Calculated properties

According to transition-state theory on r²SCAN+rVV10, the reaction O-[C3H9Si]* + HfI4 → O-HfI3* + [C3H9Si]I at a full inhibitor layer of (dimethylamino)trimethylsilane (bound by SiMe3(NMe2) + H* → SiC3H9* + C2H7N; 2.8 per nm²), less one molecule per cell, on a-SiO<sub>2</sub> with a surface OH coverage of 4.1 per nm² (1.45 nm² surface unit cell, gas-phase pressure of 10 Pa) (remark: not checked against measurements; an unconfirmed saddle; one patch of a glass that a learned potential made; the slab has a lower form; with estimated vibrations) has a log10 of the net rate per site in s⁻¹, ignoring competing reactions (150 °C) of -19.6, a log10 of the net rate per site in s⁻¹, ignoring competing reactions (250 °C) of -16.1 and a log10 of the net rate per site in s⁻¹, ignoring competing reactions (350 °C) of -13.7.
At the transition-state theory on r²SCAN+rVV10 level, the reaction [C2H3O2]* + RuCp2 → C5H5* + [C2H3O2]Ru(C5H5) (RuCp2 = bis(cyclopentadienyl)ruthenium) at a full inhibitor layer of acetic acid (bound by AcOH + NH2* → C2H3O2* + NH3; 4.3 per nm²), less one molecule per cell, on amorphous Si<sub>3</sub>N<sub>4</sub> with 4.3 NH<sub>2</sub> and 4.3 NH per 100 Å² of surface (1.16 nm² surface unit cell, gas-phase pressure of 10 Pa) (remark: not checked against measurements; from a constrained structure, not a true saddle; its edge-sharing tetrahedra may be unusually reactive; one patch of a glass that a learned potential made; the final products' energy is unknown; the slab has a lower form; with estimated vibrations) shows a log10 of the net rate per site in s⁻¹, ignoring competing reactions (150 °C) of -48.8, a log10 of the net rate per site in s⁻¹, ignoring competing reactions (250 °C) of -39.6 and a log10 of the net rate per site in s⁻¹, ignoring competing reactions (350 °C) of -33.3.
At the transition-state theory on r²SCAN+rVV10 level, the reaction Ru(EtCp)2 → C14H17Ru* + H* (by C-H scission; Ru(EtCp)2 = bis(ethylcyclopentadienyl)ruthenium) at a full inhibitor layer of benzaldehyde (bound by benzaldehyde → C7H5O* + ½ H2; 2.5 per nm²) on pristine Ru(0001) (1.57 nm² surface unit cell, gas-phase pressure of 10 Pa) (remark: not checked against measurements; assumes that the H is carried off; the inhibitors move aside, over an unknown barrier; with estimated vibrations) shows a log10 of the net rate per site in s⁻¹, ignoring competing reactions (150 °C) of -12.4, a log10 of the net rate per site in s⁻¹, ignoring competing reactions (250 °C) of -10.3 and a log10 of the net rate per site in s⁻¹, ignoring competing reactions (350 °C) of -8.9.
According to transition-state theory on HSE06-D3(BJ)//r²SCAN+rVV10, the reaction Ru(C5H5)* + H2 → RuH(C5H5)* + H* (with that H on an atom that held the fragment) on hydroxylated monoclinic ZrO2(-111), with 4.5 bridging OH per nm², carrying the product of O-H* + RuCp2 → O-Ru(C5H5)* + CpH (1.33 nm² surface unit cell, gas-phase pressure of 10 Pa) (remark: not checked against measurements; a lower path may exist; the precursor's own reaction is doubtful; the product can fall back, so it assumes a further step that takes 1 s) has a log10 of the net rate per site in s⁻¹, ignoring competing reactions (150 °C) of -6.8, a log10 of the net rate per site in s⁻¹, ignoring competing reactions (250 °C) of -5.2, a log10 of the net rate per site in s⁻¹, ignoring competing reactions (350 °C) of -5.8 and a log10 of the net rate per site in s⁻¹, ignoring competing reactions (450 °C) of -6.4.
At the transition-state theory on rev-vdW-DF2//r²SCAN+rVV10 level, the reaction [C2F3O2]* + HfCp(NMe2)3 → NMe2* + [C2F3O2]Hf(C5H5)(NMe2)2* (HfCp(NMe2)3 = (cyclopentadienyl)tris(dimethylamido)hafnium) at a full inhibitor layer of CF3COOH (bound by CF3COOH → C2O2F3* + ½ H2; 6.1 per nm²), less one molecule per cell, on pristine Cu(111) (1.48 nm² surface unit cell, gas-phase pressure of 10 Pa) (remark: not checked against measurements; from a constrained structure, not a true saddle; the adsorbed precursor is ionized, so this holds only at about one per cell; with estimated vibrations) shows a log10 of the net rate per site in s⁻¹, ignoring competing reactions (150 °C) of -16.8, a log10 of the net rate per site in s⁻¹, ignoring competing reactions (250 °C) of -14.1 and a log10 of the net rate per site in s⁻¹, ignoring competing reactions (350 °C) of -12.2.
According to transition-state theory on rev-vdW-DF2//r²SCAN+rVV10, the reaction O-H* + Ru(cymene)(chd) → O-Ru(cymene)(chd·H)* (Ru(cymene)(chd) = (1,3-cyclohexadiene)(p-cymene)ruthenium) on a-HfO<sub>2</sub> with a surface OH coverage of 6.7 per nm² (1.19 nm² surface unit cell, gas-phase pressure of 10 Pa) (remark: this method missed its lab check on sticking probabilities; a lower path may exist; one patch of a glass that a learned potential made; the product can fall back, so it assumes a further step that takes 1 s) has a log10 of the net rate per site in s⁻¹, ignoring competing reactions (150 °C) of -8.6, a log10 of the net rate per site in s⁻¹, ignoring competing reactions (250 °C) of -10.0, a log10 of the net rate per site in s⁻¹, ignoring competing reactions (350 °C) of -11.0 and a log10 of the net rate per site in s⁻¹, ignoring competing reactions (450 °C) of -11.7.
At the transition-state theory on ωB97M-V//r²SCAN+rVV10 level, the reaction WF6 → WF5* + F* at a full inhibitor layer of acetic acid (bound by AcOH + OH* → C2H3O2* + H2O; 5.4 per nm²), less one molecule per cell, on a-Al<sub>2</sub>O<sub>3</sub> with a surface OH coverage of 7.2 per nm² (1.11 nm² surface unit cell, gas-phase pressure of 10 Pa) (remark: not checked against measurements; a higher saddle may lie on the way; a product has no bond to the surface, and might desorb; a surface atom is drawn up, over an unknown barrier; from a constrained structure, not a true saddle; one patch of a glass that a learned potential made; the reference layer relaxed to a lower form; the slab has a lower form; the top may be a constrained point on the way into the layer; with estimated vibrations) shows a log10 of the net rate per site in s⁻¹, ignoring competing reactions (250 °C) of -21.3, a log10 of the net rate per site in s⁻¹, ignoring competing reactions (400 °C) of -16.7 and a log10 of the net rate per site in s⁻¹, ignoring competing reactions (550 °C) of -13.8.
At the transition-state theory on rev-vdW-DF2//r²SCAN+rVV10 level, the reaction AlMe3 → AlMe2* + Me* (AlMe3 = trimethylaluminium) on pristine Co(0001) (0.84 nm² surface unit cell, gas-phase pressure of 10 Pa) (remark: this method missed its lab check on sticking probabilities; a lower, reacted state exists; no saddle was found; the adsorbed molecule has a nearly broken bond; the product can fall back, so it assumes a further step that takes 1 s) shows a log10 of the net rate per site in s⁻¹, ignoring competing reactions (150 °C) of 4.5, a log10 of the net rate per site in s⁻¹, ignoring competing reactions (250 °C) of 2.2, a log10 of the net rate per site in s⁻¹, ignoring competing reactions (350 °C) of -0.3 and a log10 of the net rate per site in s⁻¹, ignoring competing reactions (450 °C) of -2.1.
At the transition-state theory on r²SCAN+rVV10 level, the reaction Mo(NtBu)2(NMe2)2 → Mo(NtBu)(NMe2)2* + NtBu* (Mo(NtBu)2(NMe2)2 = bis(tert-butylimido)bis(dimethylamido)molybdenum) at a full inhibitor layer of aniline (bound by aniline → C6H6N* + ½ H2; 2.0 per nm²) on pristine W(110) (1.48 nm² surface unit cell, gas-phase pressure of 10 Pa) (remark: not checked against measurements; an unconfirmed saddle; with estimated vibrations) shows a log10 of the net rate per site in s⁻¹, ignoring competing reactions (150 °C) of -21.6, a log10 of the net rate per site in s⁻¹, ignoring competing reactions (250 °C) of -18.8 and a log10 of the net rate per site in s⁻¹, ignoring competing reactions (350 °C) of -16.8.
According to transition-state theory on rev-vdW-DF2//r²SCAN+rVV10, the reaction [C5H9O2]* + MoCl5 → Cl* + [C5H9O2]MoCl4* at a full inhibitor layer of pivalic acid (bound by tBuCOOH → C5H9O2* + ½ H2; 3.9 per nm²) on clean TiN(100) (1.78 nm² surface unit cell, gas-phase pressure of 10 Pa) (remark: not checked against measurements; each molecule is taken to wait as the bound ion; from a constrained structure, not a true saddle; the adsorbed precursor is ionized, so this holds only at about one per cell; the final products' energy is unknown; the reference layer relaxed to a lower form; with estimated vibrations) has a log10 of the net rate per site in s⁻¹, ignoring competing reactions (250 °C) of -29.7, a log10 of the net rate per site in s⁻¹, ignoring competing reactions (400 °C) of -23.6 and a log10 of the net rate per site in s⁻¹, ignoring competing reactions (550 °C) of -19.7.
According to transition-state theory on r²SCAN+rVV10, the reaction O-H* + Hf(NMe2)4 → O-Hf(NMe2)3* + HNMe2 (Hf(NMe2)4 = tetrakis(dimethylamido)hafnium) at a full inhibitor layer of trimethoxy(propyl)silane (bound by Si(nPr)(OMe)3 + H* → SiC5H13O2* + CH4O; 2.0 per nm²) on amorphous TiO2 with 4.1 OH per nm² (1.46 nm² cell, gas at 10 Pa) (remark: not checked against measurements; from a constrained structure, not a true saddle; one patch of a glass that a learned potential made; other bonds change too; the top may be a constrained point on the way into the layer; with estimated vibrations) has a log10 of the net rate per site in s⁻¹, ignoring competing reactions (150 °C) of -4.9, a log10 of the net rate per site in s⁻¹, ignoring competing reactions (250 °C) of -5.1 and a log10 of the net rate per site in s⁻¹, ignoring competing reactions (350 °C) of -5.2.
According to transition-state theory on rev-vdW-DF2//r²SCAN+rVV10, the reaction Ge-H* + SiHCl3 → Ge-Cl* + SiH2Cl2 on Si0.5Ge0.5(100)-(2×1), with one H on each dimer atom (1.22 nm² cell, gas at 10 Pa) (remark: this method missed its lab check on sticking probabilities; one random arrangement of the alloy) has a log10 of the net rate per site in s⁻¹, ignoring competing reactions (150 °C) of -11.5, a log10 of the net rate per site in s⁻¹, ignoring competing reactions (250 °C) of -9.2, a log10 of the net rate per site in s⁻¹, ignoring competing reactions (350 °C) of -7.6 and a log10 of the net rate per site in s⁻¹, ignoring competing reactions (450 °C) of -6.5.
At the transition-state theory on r²SCAN+rVV10 level, the reaction HfCl4 → HfCl3* + Cl* at a full inhibitor layer of pyridine (bound by pyridine → C5H4N* + ½ H2; 4.6 per nm²), less one molecule per cell, on bare Mo(110) (1.54 nm² cell, gas at 10 Pa) (remark: not checked against measurements; an unconfirmed saddle; the inhibitors move aside, over an unknown barrier; the product can fall back, so it assumes a further step that takes 1 s; with estimated vibrations) shows a log10 of the net rate per site in s⁻¹, ignoring competing reactions (150 °C) of -5.3, a log10 of the net rate per site in s⁻¹, ignoring competing reactions (250 °C) of -4.4 and a log10 of the net rate per site in s⁻¹, ignoring competing reactions (350 °C) of -5.4.
According to transition-state theory on optB88-vdW//r²SCAN+rVV10, the reaction Si(nPr)(OMe)3 → Si(nPr)(OMe)2* + OMe* (Si(nPr)(OMe)3 = trimethoxy(propyl)silane) on amorphous Ta2O5 with 4.7 OH per nm² (1.27 nm² cell, gas at 10 Pa) (remark: r2SCAN+rVV10 missed its lab check on sticking probabilities; one patch of a glass that a learned potential made; the product can fall back, so it assumes a further step that takes 1 s; the slab has a lower form) has a log10 of the net rate per site in s⁻¹, ignoring competing reactions (150 °C) of 0.0, a log10 of the net rate per site in s⁻¹, ignoring competing reactions (250 °C) of -1.8, a log10 of the net rate per site in s⁻¹, ignoring competing reactions (350 °C) of -4.2 and a log10 of the net rate per site in s⁻¹, ignoring competing reactions (450 °C) of -5.9.
At the transition-state theory on optB88-vdW//r²SCAN+rVV10 level, the reaction Ru(EtCp)2 → C14H17Ru* + H* (by C-H scission, and then H2O leaves to the gas; Ru(EtCp)2 = bis(ethylcyclopentadienyl)ruthenium) at a full inhibitor layer of aniline (bound by aniline + OH* → C6H6N* + H2O; 3.6 per nm²), less one molecule per cell, on wurtzite CoO(0001) with 5.7 bridging OH per nm² (a model of cobalt's native oxide) (1.40 nm² cell, gas at 10 Pa) (remark: not checked against measurements; an unconfirmed saddle; other bonds change too; the reference layer relaxed to a lower form; this method nearly closes the oxide's gap; with estimated vibrations) shows a log10 of the net rate per site in s⁻¹, ignoring competing reactions (150 °C) of -15.2, a log10 of the net rate per site in s⁻¹, ignoring competing reactions (250 °C) of -10.9 and a log10 of the net rate per site in s⁻¹, ignoring competing reactions (350 °C) of -8.7.